formula, symmetry, case, functional, net μ_spin per cell [μ_B]
RbCaBrI2, P21/m, "Te substituting for Br, 1 in 6", DFT-r2SCAN, 1